Simulation summary

BaTeCl6 in C2/m, no. 12 was studied in r2SCAN+rVV10 shifted to the HSE06 gap, where its direct-transition absorption onset at α = 1 × 10⁴ cm⁻¹ equals 2.81 eV, its calculated absorption threshold measured from the band-gap energy equals 0.13 eV, its direct-transition absorption onset at α = 10 × 10⁴ cm⁻¹ equals 2.97 eV, its direct absorption coefficient at 589 nm equals 0.00 per μm and its maximum theoretical PV efficiency for a 0.5-micrometer-thick absorber (direct absorption only) equals 6.6 %.

Sn3SbF9 in Pbcm was studied in r2SCAN shifted to the HSE06 gap, where its direct-transition absorption onset at α = 1 × 10⁴ cm⁻¹ equals 4.92 eV, its calculated absorption threshold measured from the band-gap energy equals 0.40 eV, its direct-transition absorption onset at α = 10 × 10⁴ cm⁻¹ equals 5.03 eV, its direct absorption coefficient at 589 nm equals 0.00 per μm and its maximum theoretical PV efficiency for a 0.5-micrometer-thick absorber (direct absorption only) equals 0.0 %.

LiAsF6·H2O in Imma, no. 74 was studied in r2SCAN shifted to the HSE06 gap, where its direct-transition absorption onset at α = 1 × 10⁴ cm⁻¹ equals 7.28 eV, its calculated absorption threshold measured from the band-gap energy equals 0.18 eV, its direct-transition absorption onset at α = 10 × 10⁴ cm⁻¹ equals 7.83 eV, its direct absorption coefficient at 589 nm equals 0.00 per μm and its maximum theoretical PV efficiency for a 0.5-micrometer-thick absorber (direct absorption only) equals 0.0 %.

BaCa6O(AsO4)4 in R-3m was studied in r2SCAN shifted to the HSE06 gap, where its direct-transition absorption onset at α = 1 × 10⁴ cm⁻¹ equals 4.68 eV, its calculated absorption threshold measured from the band-gap energy equals 0.14 eV, its direct-transition absorption onset at α = 10 × 10⁴ cm⁻¹ equals 6.02 eV, its direct absorption coefficient at 589 nm equals 0.00 per μm and its maximum theoretical PV efficiency for a 0.5-micrometer-thick absorber (direct absorption only) equals 0.0 %.

Within r2SCAN+rVV10 shifted to the HSE06 gap, Cs4AuHF2 in P2/m, no. 10 is found to have a direct-transition absorption onset at α = 1 × 10⁴ cm⁻¹ of 3.46 eV, a calculated absorption threshold measured from the band-gap energy of 0.33 eV, a direct-transition absorption onset at α = 10 × 10⁴ cm⁻¹ of 3.97 eV, a direct absorption coefficient at 589 nm of 0.00 per μm and a maximum theoretical PV efficiency for a 0.5-micrometer-thick absorber (direct absorption only) of 1.7 %.

Within r2SCAN+rVV10 shifted to the HSE06 gap, NaScCl4 in Pbcn is found to have a direct-transition absorption onset at α = 1 × 10⁴ cm⁻¹ of 5.42 eV, a calculated absorption threshold measured from the band-gap energy of 0.11 eV, a direct-transition absorption onset at α = 10 × 10⁴ cm⁻¹ of 5.50 eV, a direct absorption coefficient at 589 nm of 0.00 per μm and a maximum theoretical PV efficiency for a 0.5-micrometer-thick absorber (direct absorption only) of 0.0 %.

K2AtCl in R-3m, no. 166 was studied in r2SCAN shifted to the HSE06 gap + SOC, where its direct-transition absorption onset at α = 1 × 10⁴ cm⁻¹ equals 3.29 eV, its calculated absorption threshold measured from the band-gap energy equals 0.16 eV, its direct-transition absorption onset at α = 10 × 10⁴ cm⁻¹ equals 5.03 eV, its direct absorption coefficient at 589 nm equals 0.00 per μm and its maximum theoretical PV efficiency for a 0.5-micrometer-thick absorber (direct absorption only) equals 2.2 %.

Within r2SCAN+U shifted to the HSE06 gap, RaV2(P2O7)2 in P-1, no. 2 is found to have a direct-transition absorption onset at α = 1 × 10⁴ cm⁻¹ of 3.30 eV, a calculated absorption threshold measured from the band-gap energy of 0.09 eV, a direct-transition absorption onset at α = 10 × 10⁴ cm⁻¹ of 5.42 eV, a direct absorption coefficient at 589 nm of 0.00 per μm and a maximum theoretical PV efficiency for a 0.5-micrometer-thick absorber (direct absorption only) of 1.7 %.

Within r2SCAN shifted to the HSE06 gap, SrPuO3 in Imma, no. 74 is found to have a direct-transition absorption onset at α = 1 × 10⁴ cm⁻¹ of 3.42 eV, a calculated absorption threshold measured from the band-gap energy of 0.33 eV, a direct-transition absorption onset at α = 10 × 10⁴ cm⁻¹ of 3.48 eV, a direct absorption coefficient at 589 nm of 0.00 per μm and a maximum theoretical PV efficiency for a 0.5-micrometer-thick absorber (direct absorption only) of 1.4 %.

Within r2SCAN shifted to the HSE06 gap, graphitic ZnO is found to have a direct-transition absorption onset at α = 1 × 10⁴ cm⁻¹ of 2.82 eV, a calculated absorption threshold measured from the band-gap energy of 0.09 eV, a direct-transition absorption onset at α = 10 × 10⁴ cm⁻¹ of 3.90 eV, a direct absorption coefficient at 589 nm of 0.00 per μm and a maximum theoretical PV efficiency for a 0.5-micrometer-thick absorber (direct absorption only) of 6.5 %.

Within r2SCAN shifted to the HSE06 gap + SOC, Ba2(OH)2ICl in P3m1 is found to have a direct-transition absorption onset at α = 1 × 10⁴ cm⁻¹ of 5.20 eV, a calculated absorption threshold measured from the band-gap energy of 0.83 eV, a direct-transition absorption onset at α = 10 × 10⁴ cm⁻¹ of 5.65 eV, a direct absorption coefficient at 589 nm of 0.00 per μm and a maximum theoretical PV efficiency for a 0.5-micrometer-thick absorber (direct absorption only) of 0.0 %.

Within r2SCAN+U shifted to the HSE06 gap, KU2(PO4)3 in R-3c is found to have a direct-transition absorption onset at α = 1 × 10⁴ cm⁻¹ of 3.62 eV, a calculated absorption threshold measured from the band-gap energy of 0.31 eV, a direct-transition absorption onset at α = 10 × 10⁴ cm⁻¹ of 6.05 eV, a direct absorption coefficient at 589 nm of 0.00 per μm and a maximum theoretical PV efficiency for a 0.5-micrometer-thick absorber (direct absorption only) of 0.9 %.